{"compound": "Ti2N2Se", "space_group": "P-3m1, trigonal", "system": "on the lattice of Ti2N2S", "method": "DFT (LDA)", "density of states N(E) averaged over approximately EF ± 0.2 eV [states/eV per atom]": 0.130}